{"compound": "ordered NiGe0.25Si0.75", "space_group": "No. 6", "system": "biaxial ε_∥ = +3%, (001) plane", "method": "PET-OMat-S (machine-learned potential)", "volume [Å³/atom]": 12.8}